Q: What does DFT (PBE) give for the (11-20) surface of CaHfNP (R3m) (3.5 Å film)?
A: The CBM depth below vacuum is 2.70 eV.

Q: What does HSE06@PBE give for K4NaCl5 (I4/m)?
A: The calculated band gap is 6.49 eV.

Q: What does SCAN give for rhombohedral Si7C (R3) (remark: doubtful)?
A: The density of states within about 0.4 eV of the Fermi energy is 0.112 states/eV per atom.

Task: estimate the EAM (force field) result for the (11-20) surface of hexagonal AlAg (P-6m2) (film thickness 8.8 Å).
Answer: γ_surf 1.12 J m-2

Q: What does DFT-LDA give for Y2InN3 (Pmmm)?
A: The CBM effective mass is 0.13 m₀.

Task: estimate the r2SCAN+rVV10 result for the (11-20) surface of rhombohedral magnesium silicon nitride (MgSiN2) (R-3m) (film thickness 4.2 Å).
Answer: CBM depth below vacuum 3.31 eV

Q: What does SCAN give for the (0 1 0) surface of monoclinic Bi3SbSe3Te3 (Cm) (film thickness 8.5 Å) (remark: doubtful: it includes the strain energy of another functional's geometry)?
A: The γ_surf is 0.35 J m-2.

Q: What does r2SCAN meta-GGA give for the (1 1 0) surface of orthorhombic WTiGe2Si2 (F222) (film thickness 6.2 Å)?
A: The vacuum work function is 4.45 eV.

Q: What does WC give for cubic NiNbSi (F-43m) (remark: doubtful: it includes the strain energy of another functional's geometry)?
A: The formation energy per atom is -0.40 eV atom⁻¹.

Q: What does DFT-LDA give for the (1 0 0) surface of monoclinic ordered SnSe0.5Te0.5 (C2/m) (film thickness 7.1 Å)?
A: The vacuum work function is 4.42 eV.

Task: estimate the DFT-LDA result for triclinic SbAsP2 (P1).
Answer: average volume per atom 21.3 A^3/atom

Q: What does DFT-LDA give for substitutional Ga on the Zn site in rhombohedral InZnScO4 (R3m) (1-in-4 replacement) (remark: doubtful)?
A: The total magnetic moment per cell is 0.109 μB and the largest local magnetic moment (spin contribution) is 0.025 μB.

Task: estimate the r2SCAN meta-GGA result for Ru4CoNiAl6 (Cmmm).
Answer: total magnetic moment per atom 0.06 μB per atom

Task: estimate the MACE-MPA-0 (machine-learned potential) result for BaSr2Zr2SnO9 (Cmmm) (remark: doubtful: the cell and its end members may not have kept one structure).
Answer: mixing energy relative to Ba3Zr2SnO9 and Sr3Zr2SnO9 in the Cmmm structure 2.373 meV atom⁻¹

Q: What does DFT (PBE) give for a neutral Sn vacancy defect in hexagonal magnesium tin nitride (MgSnN2) (P-6m2) (32-atom simulation cell)?
A: The density of states within about 0.4 eV of the Fermi energy is 0.564 states/eV per atom.

Task: estimate the DFT (PBEsol) result for SnSi2O6 (C2).
Answer: cell parameter a 9.197 Å, length of lattice vector b 4.870 Å, unit cell dimension c 5.687 Å, mass density 3.532 g/cm3, mean distance to the closest neighbouring atom 1.662 Å and average distance from Sn to its 4 nearest neighbors 1.938 Å

Q: What does PBE+D3(BJ) give for Ga3PAsSb (P3m1)?
A: The density of states within about 0.2 eV of the Fermi energy is 0.025 states/eV per atom.

Q: What does DFT (PBE) give for the (010) surface of Pd2SiGe (Pmc21) (12.3 Å film) (remark: doubtful: it includes the strain energy of another functional's geometry)?
A: The γ_surf is 1.39 J m-2.

Q: What does DFT (PBE) give for substitutional Sb on the Te site (site 3 of 4) in trigonal ordered W0.5Mo0.5SeTe (P3m1) (1-in-12 replacement) (remark: doubtful)?
A: The total magnetic moment per cell is 0.369 μB and the largest local magnetic moment (spin contribution) is 0.068 μB.

Q: What does HSE06@PBE give for an atomically thin sheet of α-molybdenum(III) chloride (layer count 2)?
A: The CBM depth below vacuum is 4.27 eV.

Q: What does r2SCAN meta-GGA give for the (100) surface of WTiO4 (I-4m2) (3.9 Å film)?
A: The density of states within about 0.2 eV of the Fermi energy is 0.462 states/eV per atom.

Task: estimate the r2SCAN+rVV10 result for an atomically thin sheet of rhombohedral GeIn2Te4 (R-3m) (layer count 2).
Answer: density of states within about 0.2 eV of the Fermi energy 0.199 states/eV per atom

Q: What does RPBE give for the (1 1 0) surface of zinc-blende gallium bismide (film thickness 11.2 Å) (remark: doubtful: the k-points may have missed a band edge, or a crossing of bands)?
A: The vacuum work function is 3.86 eV.

Task: estimate the WC result for cubic Ca4Cl5F3 (P-43m).
Answer: average volume per atom 20.5 A^3/atom

Task: estimate the DFT (PBEsol) result for the (100) surface of Zn3SeTe2 (Imm2) (8.4 Å film).
Answer: γ_surf 0.34 J m-2

Task: estimate the DFT (PBEsol) result for the (10-10) surface of RbFeCl3 (P63/mmc) (12.2 Å film).
Answer: total magnetic moment per atom 0.80 μB per atom

Q: What does DFT-LDA give for monoclinic ordered Hg0.75Zn0.25Se0.5Te0.25S0.25 (Pm)?
A: The average volume per atom is 27.0 A^3/atom.

Q: What does rVV10 give for hexagonal MoSeTe (P63mc)?
A: The C13 is 14.86 GPa, the C33 is 54.92 GPa, the C44 is 15.39 GPa and the Poisson's ratio (Voigt–Reuss–Hill average) is 0.237.

Q: What does DFT (PBE) give for a neutral N vacancy defect (next to 4 In and 2 Sc) in tetragonal ordered Sc0.5In0.5N (P4/mmm) (32-atom simulation cell)?
A: The calculated widest DOS gap near the Fermi level E_F is 0.285 eV and the calculated gap between the highest occupied and lowest unoccupied levels is 0.000 eV.

Q: What does DFT-LDA give for monoclinic BiSb3Te6 (Cm) (remark: doubtful: it includes the strain energy of another functional's geometry)?
A: The formation energy per atom is -0.14 eV atom⁻¹.

Q: What does PET-OMat-S+D3(BJ) (machine-learned potential) give for neutral antisite Te on the Ga sublattice (site 4 of 4) in trigonal ordered GaTe0.25Se0.25S0.5 (P3m1) (relative to the pure elements, supercell of 32 atoms)?
A: The defect formation enthalpy ΔH_f is 2.98 eV.

Q: What does DFT (PBE) give for the (11-20) surface of trigonal Si3GeSn2 (P3m1) (d_slab = 8.4 Å, hydrogen termination)?
A: The slab thickness between the outermost non-H nuclei is 6.402 Å and the minimum interatomic distance excluding H atoms is 2.349 Å.